DFT results

Formula	System	Theory	Remark	Distance from the Si atom to its nearest bonded neighbour, O [Å]	net Bader charge of the Si atom [e]
Si-for-Ti substitution in amorphous HfO2 and amorphous SiO2 sandwiched between TiN(001) electrodes with 1.7 extra O per nm²	in the electrode's outer plane at interface 1 (with the amorphous HfO2), at a site bonded to 5 N + 1 O, 8.6×10¹³ per cm²	r2SCAN	one site in one model	1.760	3.11